Simulation summary

CdMgS10 [C2/m] by PBE0@PBE -> computed min. direct gap 2.429 eV
Ag2Cu3PdSn2 [Pm] by DFT-r2SCAN (remark: doubtful: it includes the strain energy of another functional's geometry) -> formation energy -0.02 eV atom⁻¹
rock-salt muriate of potash by DFT-PBE -> mean electronic dielectric constant ε∞ 2.284, isotropically averaged refractive index n(λ → ∞) 1.511, birefringence n∥ − n⊥ relative to the optic axis 0.000; vs experimental value: electronic permittivity = 2.13 (rock-salt, square of optical refractive index), refractive index = 1.49 (at 1064 nm)
Ba2RuNbO6 [P4/mmm] by MACE-MPA-0 (machine-learned potential) -> G_Hill 70.69 GPa, VRH Young's modulus 184.1 GPa, elastic stiffness constant C11 256.0 GPa, elastic stiffness constant C12 105.0 GPa, elastic stiffness constant C13 113.8 GPa, elastic stiffness constant C33 220.7 GPa